{"compound": "InTc on amorphous HfO2", "method": "r²SCAN", "remark": "a learned potential made the glass", "work function of the parted electrode [eV]": 4.19, "unrelaxed work of separation [J/m²]": 0.543}
{"compound": "film of cubic YPd3(100) on cubic TiN(100)", "method": "r²SCAN+rVV10", "work of separation [J/m²]": 2.79, "shortest distance across [Å]": 2.15, "contact potential [eV]": 2.02}
{"compound": "orthorhombic Sb2S3(100)/cubic ZnSe(110)", "method": "r²SCAN+rVV10 with HSE06 band edges", "valence offset (film less substrate) [eV]": -0.595, "conduction offset (film less substrate) [eV]": -1.15}
{"compound": "Im-3m Ta(110) on P212121 GeF2(101)", "method": "r²SCAN+rVV10", "shortest distance across [Å]": 2.11, "interface dipole [eV]": 1.20}